Computed values

bare Mo(110) slab, reaction SiMe2(nOct)(NMe2) → C12H28NSi* + H* (by C-H scission; SiMe2(nOct)(NMe2) = (dimethylamino)dimethyl(octyl)silane), at a gas pressure of 10 Pa, in a 1.54 nm² simulation cell by transition-state theory on rev-vdW-DF2//r²SCAN+rVV10 (remark: this method missed its lab check on sticking probabilities; assumes that the H is carried off; crowded by its periodic images) → log10(net TOF / s⁻¹) at 150 °C, without competing reactions 4.2, log10(net TOF / s⁻¹) at 250 °C, without competing reactions 4.2, log10(net TOF / s⁻¹) at 350 °C, without competing reactions 4.2, log10(net TOF / s⁻¹) at 450 °C, without competing reactions 4.1